Calculated properties

| Crystal | Space group | Theory | Atomic volume [A^3/atom] |
|---|---|---|---|
| monoclinic SnSi₄ | C2/m | DFT (PBEsol) | 22.5 |